Calculated properties

Calculations on the band of the bend of OH bonded to Hf and Si (the higher in wavenumber of 2 such; one mode per cell) at the reacting site after the step Hf-O-H* + InMe3 → Hf-O-InMe2* + CH4 (earlier: HfCl4 binds at O-H and loses Cl as HCl, then H2O replaces the grafted group's Cl with OH, releasing HCl (three times)) on α-cristobalite SiO2(101) surface with 4.9 single silanol groups per nm² (cell covering 1.6 square nanometres) with rev-vdW-DF2 (remark: not checked against measurements; the product may have lower forms) yield an infrared band strength per cell for out-of-plane polarisation of 33 km/mol.